DFT results

- amorphous In-Zn mixed oxide with a molar In-to-Zn ratio of 2:1, In atom (bonded to 6 O; to 5 O without the defect; 2.63 Å from the defect) at interstitial H (charge +1; as a hydroxyl; nearest metals In at 2.6 Å, In at 2.6 Å, In at 2.6 Å, In at 2.7 Å and Zn at 2.8 Å): LAK on r2SCAN geometries (remark: such values missed their lab check, which had only other elements; a learned potential made the glass; includes a lasting rearrangement of the glass) ¹¹⁵In NMR quadrupolar coupling parameter C_Q 111 MHz
- Hf$_{0.5}$Zr$_{0.5}$O$_2$ (polar orthorhombic, No. 29) doped with Zn and W on 3.12% and 3.12% of the cation sites respectively, stress-free, one quasi-random Hf15Zr15ZnWO64 cell, uniform polarization reversal with oxygen crossing the cation planes, through Pbcm: HSE06 on r2SCAN+rVV10 geometries calculated electronic band gap (at the transition state) 3.8 eV
- hydroxylated h-La$_2$O$_3$(0001) with 10.0 OH/nm², reaction O-La(iPrCp)2* + H2O → O-La(iPrCp)(OH)* + iPrCpH (co-reactant's ligand exchange; following O-H* + La(iPrCp)3 → O-La(iPrCp)2* + iPrCpH; the grafted La is bonded to one O and two OH of the surface), 1.20 nm² cell: ωB97M-V//r2SCAN+rVV10 (remark: not checked against measurements) binding energy before reaction (negative if bound) -0.74 eV, net reaction energy including product desorption, from separated reactants to separated products 1.01 eV, ΔE$_{rxn}$ from the separated reactants to the separated products, at the most favourable site found 0.34 eV, E$_{rxn}$ with the gaseous product still adsorbed, relative to the separated reactants -0.12 eV, energy needed to release the adsorbed product into the gas phase 1.12 eV
- Os$_2$Al$_3$ in I4/mmm, No. 139, freestanding 0.47-nm-diameter nanowire oriented along the [100] direction, 4 atoms per repeat, as Al2Os2: RPBE on rescaled r2SCAN geometries (remark: the relaxation wasn't fully converged) density of states at the Fermi level 0.601 states/(eV atom)
- HfO2 in Pca21, La on Hf's site next to Ta on Hf's site, charge -1, spin 1/2, about C1 symmetry, nucleus: Ta with 7 O at 1.94 to 2.26 Å, part of the defect and with the most spin: DD-PBE0 on HSE06 geometries (remark: transition-metal guests' couplings missed their lab check; much of the isotropic part may be the PAW potential's error; the PAW potential made test molecules' isotropic parts too large; the electron may be partly the host's own; the orbital term is left out, and may be large; the isotropic part lacks core polarization) Fermi contact term of the ¹⁸¹Ta hyperfine coupling -500 MHz
- hydroxylated α-cristobalite SiO$_2$(101) with 4.9 single silanols per nm², reaction Hf-O-H* + SiH(NMe2)3 → Hf-O-SiH(NMe2)2* + HNMe2 (next cycle's ligand exchange; following O-H* + HfCl4 → O-HfCl3* + HCl and then O-HfCl3* + H2O → O-HfCl2(OH)* + HCl and then O-HfCl2(OH)* + H2O → O-HfCl(OH)2* + HCl and then O-HfCl(OH)2* + H2O → O-Hf(OH)3* + HCl; the grafted Hf is bonded to one O and one OH of the surface), 1.63 nm² cell: ωB97M-V//r2SCAN+rVV10 (remark: r2SCAN+rVV10 missed its lab check on barriers) highest minimum-to-saddle barrier 0.60 eV, E$_{TS}$ relative to separated reactants -0.52 eV, reverse barrier (largest rise from a minimum to a saddle) 1.26 eV
- TiN(111) surface with every next-layer N site occupied by NH, reaction N-TiBr3* + NH3 → N-TiBr2(NH2)* + HBr (co-reactant's ligand exchange; following N-H* + TiBr4 → N-TiBr3* + HBr; the grafted Ti is bonded to one N and two NH of the surface), 0.93 nm² cell: transition-state theory on rev-vdW-DF2//r2SCAN+rVV10 (remark: r2SCAN+rVV10 missed its lab check on barriers; a higher saddle may lie on the way; a lower path may exist; the products lie above the transition state) common logarithm of the barrier-crossing frequency per free site, in s⁻¹, from the gas at 1 Torr and 100 °C -9.9, common logarithm of the barrier-crossing frequency per free site, in s⁻¹, from the gas at 1 Torr and 200 °C -7.2, common logarithm of the barrier-crossing frequency per free site, in s⁻¹, from the gas at 1 Torr and 300 °C -5.5, common logarithm of the barrier-crossing frequency per free site, in s⁻¹, from the gas at 1 Torr and 400 °C -4.2, log10 of the rate coefficient in s⁻¹ for crossing the barrier out of the adsorbed state at 100 °C -8.1, log10 of the rate coefficient in s⁻¹ for crossing the barrier out of the adsorbed state at 200 °C -3.8
- CdI2-type hafnium(IV) sulfide, Rh incorporated on the Hf sublattice (RhHf): HSE06 (remark: a charge may not be stable; a lower state may be missing; a further charge may be stable) maximum stable charge state 0.00 e
- non-crystalline ZrO$_2$ layer over a non-crystalline SiO$_2$ underlayer, O atom (bonded to 3 Zr at 1.96 to 2.18 Å; 3.3 Å from the defect's centre; 1.5 Å into the amorphous ZrO2 from the interface) at an O vacancy (charge +1; spin moment 1 μB; 2.8 Å into the amorphous ZrO2 from the interface) in a stack: HSE06 (remark: one small model of the interface; includes a wider rearrangement of the stack; atoms move off their sites) IAO partial charge on O in the ground state -0.78 e
- [HfCl$_3$(H$_2$O)$_4$]⁺ in aqueous solution, pentagonal bipyramidal, singlet: ωB97M-V/SMD//B3LYP-D4 with no outer waters IAO charge on Hf 1.42 e, average intrinsic atomic orbital (IAO) charge per Cl ligand -0.46 e, mean q$_{IAO}$ per H₂O ligand 0.24 e, maximum hydrogen IAO charge 0.454 e
- clean CoSi$_2$(111) with the surface stacking sequence Si/Co/Si, reacted GaCl3 (split into Cl2Ga (on Co and Si) and Cl (on Co and Si)), coverage 0.91 per nm²: r2SCAN on r2SCAN+rVV10 geometries (remark: other products may be lower) work function after adsorption 5.35 eV
- interstitial H near the HfO$_2$/In-terminated InP(001) interface, 4.3 Å into the amorphous HfO2 from interface 1, the upper cation-terminated (001) face of InP against HfO2, bonded to 1 O at charge +1, bonded to 3 Hf at charge -1: HISS (remark: one site in one model; shallow levels aren't counted; includes a wider rearrangement of the stack) stable charge from the valence band maximum to the conduction band minimum of InP 1 e